| formula | system | functional | remark | ⁹¹Zr Fermi contact term A_iso [MHz] |
|---|---|---|---|---|
| monoclinic ZrO2 | calcium-tantalum pair (Ca(Zr)–Ta(Zr)), charge -2, spin 1/2, about C1 symmetry, nucleus: Zr with 7 O at 2.07 to 2.27 Å, 3.46 Å from the atom with the most spin | PBEsol on HSE06 geometries | hardly checked against measurements for such a metal; the isotropic part is numerically unsure by about 3 MHz; the isotropic part lacks core polarization | -6.91 |